Computed values

Task: estimate the PBEsol result for an InGa$_2$AlSe$_6$(0 0 1) slab [C2/c] (thickness t = 9.8 Å).
Answer: γ$_{surf}$ 0.29 J/m^2

Task: estimate the PBEsol result for the (110) surface of RhZnSn [F-43m] (4.3 Å film).
Answer: γ$_{surf}$ 1.13 J/m^2

Q: What does mBEEF give for a CrIr$_5$(0 1 0) slab [Cmmm] (thickness t = 22.7 Å) (remark: doubtful: it includes the strain energy of another functional's geometry)?
A: The γ$_{surf}$ is 3.05 J/m^2.

Task: estimate the PET-OMat-S (machine-learned potential) result for a Pt$_2$Cu(0 0 1) slab [Cmcm] (thickness t = 5.8 Å).
Answer: γ$_{surf}$ 1.89 J/m^2

Task: estimate the HSE12 result for an Al$_2$PSb(1 1 0) slab [I$\bar{4}$2d] (thickness t = 8.2 Å) (remark: doubtful: it includes the strain energy of another functional's geometry).
Answer: γ$_{surf}$ 0.78 J/m^2

Task: estimate the HISS result for a HfNb$_4$N$_5$(1 0 0) slab [I4/m] (thickness t = 3.5 Å) (remark: doubtful: it includes the strain energy of another functional's geometry).
Answer: γ$_{surf}$ 1.77 J/m^2

Q: What does WC give for a MgZr$_2$Rh(1 1 0) slab [P4mm] (thickness t = 4.6 Å) (remark: doubtful: it includes the strain energy of another functional's geometry)?
A: The γ$_{surf}$ is 1.65 J/m^2.

Q: What does PBEsol give for the (10-10) surface of Ni2Cu7 [P-31m] (3.7 Å film)?
A: The γ$_{surf}$ is 2.20 J/m^2.

Q: What does optPBE-vdW give for a Ni$_4$Al(0 0 1) slab [Imma] (thickness t = 11.9 Å) (remark: doubtful: it includes the strain energy of another functional's geometry)?
A: The γ$_{surf}$ is 2.06 J/m^2.

Task: estimate the PET-OMAD-S (machine-learned potential) result for the (110) surface of Y5InAl4 [P4/mmm] (5.1 Å film).
Answer: γ$_{surf}$ 1.07 J/m^2

Q: What does r²SCAN+D3(BJ)-ATM give for a Nb$_2$O$_3$(1 1 0) slab [C2/c] (thickness t = 8.8 Å) (remark: doubtful: it includes the strain energy of another functional's geometry)?
A: The γ$_{surf}$ is 2.13 J/m^2.

Task: estimate the r²SCAN+SOC result for a Hf$_6$InN(11$\bar{2}$0) slab [R$\bar{3}$] (thickness t = 4.2 Å) (remark: doubtful: it includes the strain energy of another functional's geometry).
Answer: γ$_{surf}$ 2.06 J/m^2

Task: estimate the PET-OMat-S (machine-learned potential) result for a Pt$_3$In(1 0 0) slab [I4/mmm] (thickness t = 8.1 Å).
Answer: γ$_{surf}$ 1.35 J/m^2

Task: estimate the r2SCAN result for a CaLaYAg(1 1 0) slab [P4mm] (thickness t = 12.8 Å).
Answer: γ$_{surf}$ 0.71 J/m^2

Task: estimate the PBEsol result for a Cs$_3$BP$_2$(1 1 0) slab [C2/c] (thickness t = 13.2 Å).
Answer: γ$_{surf}$ 0.19 J/m^2

Q: What does r²SCAN+SOC give for the (11-20) surface of MgHg2Zn2Te5 [R3m] (8.9 Å film) (remark: doubtful: it includes the strain energy of another functional's geometry)?
A: The γ$_{surf}$ is 0.23 J/m^2.

Task: estimate the MACE-MPA-0 (machine-learned potential) result for a WN$_2$(11$\bar{2}$0) slab [P6$_4$22] (thickness t = 12.6 Å).
Answer: γ$_{surf}$ 2.12 J/m^2

Task: estimate the PBEsol result for a Ta$_{10}$W(1 0 0) slab [C2/m] (thickness t = 11.7 Å).
Answer: γ$_{surf}$ 3.00 J/m^2

Q: What does MS-B86bl give for a L12 AgCu$_3$(1 1 1) slab [Pm$\bar{3}$m] (thickness t = 6.4 Å) (remark: doubtful: it includes the strain energy of another functional's geometry)?
A: The γ$_{surf}$ is 1.24 J/m^2.

Q: What does optB86b-vdW give for a TiSe$_2$(0 0 1) slab [Fd$\bar{3}$m] (thickness t = 12.6 Å) (remark: doubtful: it includes the strain energy of another functional's geometry)?
A: The γ$_{surf}$ is 0.56 J/m^2.

Task: estimate the PET-OMAD-S (machine-learned potential) result for the (10-10) surface of KPbBi [P63mc] (12.0 Å film).
Answer: γ$_{surf}$ 0.45 J/m^2

Task: estimate the LDA result for the (110) surface of Co4NiAl5 [P4/mmm] (4.0 Å film) (remark: doubtful: it includes the strain energy of another functional's geometry).
Answer: γ$_{surf}$ 2.55 J/m^2

Q: What does HSE06 give for a MgRh$_2$Si(0 0 1) slab [Cmcm] (thickness t = 10.5 Å) (remark: doubtful: it includes the strain energy of another functional's geometry)?
A: The γ$_{surf}$ is 1.91 J/m^2.

Q: What does r²SCAN+rVV10 give for the (110) surface of V3Cr5 [P4/mmm] (10.1 Å film)?
A: The γ$_{surf}$ is 3.63 J/m^2.